Computed values

- Ag1 C1 Ru1 Sc2 in No. 123: r2SCAN unit-cell parameter a 4.580 Å, c-axis lattice parameter 3.867 Å
- β-ZnMoO4, As_O center (2-fold site), substituted fraction x = 1/16: r2SCAN (remark: doubtful: two programs disagree under PBEsol) maximum spin magnetic moment on a single atom 0.511 μ_B
- C1 Cr1 Ga1 Ta1 in No. 164, (11-20) surface, 6.0 Å thick layer: PBEsol work function φ 4.0 eV
- Hg1 Mg1 Se4 Zn2 in No. 82: vdW-DF2 calculated bandgap energy 0.7 eV
- Bi1 Ga4 Sb3 in No. 215: PBEsol ΔE_f -0.1 eV atom⁻¹
- Au8 V1 in No. 139, (0 0 1) surface, 8.0 Å thick layer: r2SCAN (remark: not the ground state) work function φ 4.8 eV
- Co1 Rh2 Sn1 in No. 139: PBEsol+SOC density of states within about 0.2 eV of the Fermi energy 1.026 states/eV per atom, maximum spin magnetic moment on a single atom 1.700 μ_B, largest absolute orbital contribution to an atom's magnetic moment 0.121 μ_B
- Ge1 I4 K1 Rb1 in No. 63: LMBJ calculated bandgap energy 1.2 eV
- Co3 Ir3 Mo1 W1 in No. 187, Mn_Co center, substituted fraction x = 1/9: PBEsol density of states within about 0.4 eV of the Fermi energy 0.779 states/eV per atom, spin polarization around the Fermi energy 1.03 %, total magnetic moment per cell 1.61 μ_B, maximum spin magnetic moment on a single atom 0.397 μ_B
- Al2 In1 N6 Sc3 in No. 164, In_Al^{×} center, 48-atom supercell, elemental reference states: HSE06 (remark: doubtful: it includes the strain energy of another functional's geometry) ΔE_f 3.4 eV
- Mo1 Ta1 in No. 129, (1 0 0) surface, 6.4 Å thick layer: r2SCAN calculated bandgap energy 0.0 eV
- C5 Si4 W1 in No. 160: r²SCAN+rVV10 density of states within about 0.4 eV of the Fermi energy 0.194 states/eV per atom
- O4 Rb4 Si1 in No. 2: PBEsol electron band mass 0.42 m0
- Mo1 Nb1 Se3 Te1 in No. 31, sheet, 2 ML: rVV10 (remark: doubtful) work function φ 5.6 eV
- LiFeTi2O6 in R3: PBEsol+SOC (remark: not the ground state) maximum spin magnetic moment on a single atom 3.932 μ_B, largest absolute orbital contribution to an atom's magnetic moment 0.018 μ_B
- CaMg2AsSb in P3m1, neutral Mg vacancy (7-fold site), 45-atom cell: TM calculated widest band gap in the vicinity of the Fermi level 1.146 eV, calculated HOMO-LUMO gap 0.000 eV